formula, symmetry, theory, shear elastic modulus [GPa], Young's modulus E [GPa], measured
Cr2O3, R-3c, GGA-PBE, 99.5, 257, "shear modulus 130 GPa (α-alumina structure, polycrystal, 300 K), Young's modulus 276 GPa (probably elevated)"
KPa(BO3)2, R-3, r2SCAN+rVV10, 25, 64, -